Computed values

Compound; Case; Theory; Remark; Result
free-standing (100) slab of polar orthorhombic (Pca21) HfO₂ with 6 cation layers; polar axis: c, supercell: 1×2 (51 Å²), surfaces: bare, defects per supercell: 1 Ca_Hf + 1 V_O, dopant position: outermost cation layer; PBEsol on r2SCAN+rVV10 geometries; "not checked against measurements; the doped film is only metastable"; "solution energy per calcium atom from rock-salt CaO, releasing monoclinic HfO₂ -0.224 eV per Ca; vacuum-level offset of the doped film minus that of the undoped film (dopant-side face relative to the opposite face) -0.87 eV"
a free-standing (001) film of 6 cation layers cut from polar orthorhombic (Pca21) Hf0.5Zr0.5O2; polar axis c, Hf and Zr in alternate planes, 1×2 cell, with 2 × (OH⁻ added on the positive face and H⁺ added on the negative face), doped with 1 Ca for Hf and 1 O vacancy per 53 Å² cell, dopants in the outermost cation layer at the polarization's positive face; LDA on r2SCAN+rVV10 geometries; "not checked against measurements; includes a lasting rearrangement of the host"; solution energy per calcium atom from rock-salt CaO, releasing monoclinic HfO₂ -0.537 eV per Ca